First-principles data

Cu5Sn (space group F-43m) was studied in r²SCAN, where its resistivity at 300 K equals 16.7 μΩ cm. Experiment gives Cu5Sn (phase not stated) a resistivity of 27.5 μΩ cm (298 K).